- film of a-Sc0.6Si0.4O1.03N0.44 on GaN: r2SCAN with hybrid band edges (remark: a learned potential made the glass) VBO (semiconductor − the insulator) -0.091 eV
- film of a-La0.5Ta0.5O1.22N0.52 on GaN: r2SCAN with hybrid band edges (remark: a learned potential made the glass) VBO (semiconductor − the insulator) -0.004 eV
- Au (111) contact to single-layer BiOCl: r2SCAN+rVV10 with HSE06 band edges (remark: this method failed a lab check: a barrier's change between two contacts, against spectra) hole barrier height 3.399 eV
- film of a-Ti0.8La0.2O1.16N0.5 on 4H-SiC: r2SCAN with hybrid band edges (remark: a learned potential made the glass) VBO (semiconductor − the insulator) 0.805 eV
- film of crystalline Au3Ir on a-Al2O3, with 2 O/nm² at the interface: r2SCAN with HSE06 band edges (remark: a learned potential made the glass; doubtful) hole barrier height 2.536 eV
- Zr3Os on amorphous ZrO2: r2SCAN with HSE06 band edges (remark: a learned potential made the glass; doubtful) hole barrier height 4.219 eV
- film of crystalline NbTi on a-Al2O3, with 2 O/nm² at the interface: r2SCAN with HSE06 band edges (remark: a learned potential made the glass; doubtful) hole barrier height 4.493 eV
- film of a-Hf0.6P0.4O1.6N0.4 on 4H-SiC: r2SCAN with hybrid band edges (remark: a learned potential made the glass) VBO (semiconductor − the insulator) 1.375 eV
- amorphous Pr0.7Al0.3O1.5 on GaN: r2SCAN with hybrid band edges (remark: a learned potential made the glass; 4f levels left out) VBO (semiconductor − the insulator) 0.441 eV
- Tl (10-10) contact to single-layer PbI2: r2SCAN+rVV10 with HSE06 band edges (remark: this method failed a lab check: a barrier's change between two contacts, against spectra) hole barrier height 2.974 eV
- crystalline Zr3MoN4 on amorphous ZrO2: r2SCAN with HSE06 band edges (remark: a learned potential made the glass; doubtful) hole barrier height 4.268 eV
- film of largely disordered La3Ru on a-HfO2, with 4.5 O/nm² at the interface: r2SCAN with HSE06 band edges (remark: a learned potential made the glass; doubtful) hole barrier height 4.706 eV
- film of Ni3Pt on a-HfSiO4: r2SCAN with HSE06 band edges (remark: a learned potential made the glass; doubtful) hole barrier height 4.051 eV
- film of a-Ta0.9Zr0.1O2.45 on GaN: r2SCAN with hybrid band edges (remark: a learned potential made the glass) VBO (semiconductor − the insulator) 1.271 eV
- CoMg on amorphous HfO2: r2SCAN with HSE06 band edges (remark: a learned potential made the glass; doubtful) hole barrier height 4.647 eV
- largely disordered Al3Zr on amorphous HfO2 with 2 O/nm² between them: r2SCAN with HSE06 band edges (remark: a learned potential made the glass; doubtful) hole barrier height 4.467 eV